Task: estimate the r2SCAN meta-GGA result for Al1 Fe5 Mn2 in I4/mmm.
Answer: d ln μ/d ln V of the magnetic moment μ 0.65 and bulk modulus (K) 143 GPa

Task: estimate the r2SCAN meta-GGA result for Nd2ScSi2 in P4/mbm (remark: 4f moments left out).
Answer: d ln μ/d ln V of the magnetic moment μ 2.74 and bulk modulus (K) 78.6 GPa

Task: estimate the r2SCAN+U result for Fe1 Hf1 O6 Sr2 in P4/mmm.
Answer: d ln μ/d ln V of the magnetic moment μ 0.28 and bulk modulus (K) 166 GPa

Task: estimate the r2SCAN meta-GGA result for Ca1 Mn4 Si4 Zr1 in P4/mmm.
Answer: d ln μ/d ln V of the magnetic moment μ 0.93 and bulk modulus (K) 127 GPa

Task: estimate the r2SCAN meta-GGA result for HfVGa in I4/mmm.
Answer: d ln μ/d ln V of the magnetic moment μ 2.23 and bulk modulus (K) 130 GPa

Q: What does r2SCAN meta-GGA give for Au1 Gd1 Mg1 in P6̄2m?
A: The d ln μ/d ln V of the magnetic moment μ is 0.05 and the bulk modulus (K) is 73.3 GPa.

Q: What does r2SCAN meta-GGA give for Ga1 Mn1 Ni6 in P4/mmm?
A: The d ln μ/d ln V of the magnetic moment μ is 0.85 and the bulk modulus (K) is 192 GPa.

Q: What does r2SCAN meta-GGA give for Mo1 N2 Sc1 in R3̄m?
A: The d ln μ/d ln V of the magnetic moment μ is 4.63 and the bulk modulus (K) is 255 GPa.

Q: What does r2SCAN meta-GGA give for MnFeN2 in I-42d?
A: The d ln μ/d ln V of the magnetic moment μ is 0.99 and the bulk modulus (K) is 166 GPa.

Q: What does r2SCAN meta-GGA give for Ti2CoPt2CuAl2 in P-4m2?
A: The d ln μ/d ln V of the magnetic moment μ is 0.48 and the bulk modulus (K) is 184 GPa.

Task: estimate the r2SCAN+U result for Mn2 O9 Sc1 Sr3 in P3̄m1.
Answer: d ln μ/d ln V of the magnetic moment μ 0.24 and bulk modulus (K) 167 GPa

Task: estimate the r2SCAN meta-GGA result for Ir1 Mn3 Ti4 in Pmmm.
Answer: d ln μ/d ln V of the magnetic moment μ 6.97 and bulk modulus (K) 145 GPa

Task: estimate the r2SCAN meta-GGA result for Cr1 Pd1 Rh6 in P4/mmm.
Answer: d ln μ/d ln V of the magnetic moment μ 3.13 and bulk modulus (K) 238 GPa

Q: What does r2SCAN meta-GGA give for Ir2 Ni3 Rh3 in C2/m?
A: The d ln μ/d ln V of the magnetic moment μ is 3.74 and the bulk modulus (K) is 264 GPa.

Task: estimate the r2SCAN meta-GGA result for Al2 La3 Si2 in Immm.
Answer: d ln μ/d ln V of the magnetic moment μ 0.24 and bulk modulus (K) 67.5 GPa

Task: estimate the r2SCAN meta-GGA result for Cd2 Tb1 in P6/mmm (remark: 4f moments left out).
Answer: d ln μ/d ln V of the magnetic moment μ -1.24 and bulk modulus (K) 58.9 GPa